With DFT (r2SCAN), we obtain for monoclinic BaSr<sub>3</sub>Ag<sub>4</sub> (space group Pm) an electronic DOS at the Fermi energy of 0.56 per eV per atom.